First-principles data

compound; system; functional; remark; result
Cu(100) (clean surface); "reaction [C4H9S]* + HfCl4 → Cl* + [C4H9S]HfCl3 at a full inhibitor layer of butanethiol (bound by BuSH → C4H9S* + ½ H2; 5.9 per nm²), 1.01 nm² periodic slab, gas held at 10 Pa"; transition-state theory on r2SCAN+rVV10; "not checked against measurements; a higher saddle may lie on the way; from a constrained structure, not a true saddle; the true top may be higher; with estimated vibrations"; "log₁₀ of the net reaction rate per surface site (s⁻¹) at 150 °C, side reactions ignored -21.2; log₁₀ of the net reaction rate per surface site (s⁻¹) at 250 °C, side reactions ignored -17.1; log₁₀ of the net reaction rate per surface site (s⁻¹) at 350 °C, side reactions ignored -14.3"
bare (100) face of TiN; "reaction Si2Cl6 → Si(SiCl3)Cl2* + Cl* at a full inhibitor layer of butanethiol (bound by BuSH → C4H9S* + ½ H2; 5.6 per nm²), 1.78 nm² periodic slab, gas held at 10 Pa"; transition-state theory on r2SCAN+rVV10; "not checked against measurements; from a constrained structure, not a true saddle; the final products' energy is unknown; the reference layer relaxed to a lower form; with estimated vibrations"; "log₁₀ of the net reaction rate per surface site (s⁻¹) at 250 °C, side reactions ignored -35.6; log₁₀ of the net reaction rate per surface site (s⁻¹) at 400 °C, side reactions ignored -28.0; log₁₀ of the net reaction rate per surface site (s⁻¹) at 550 °C, side reactions ignored -23.1"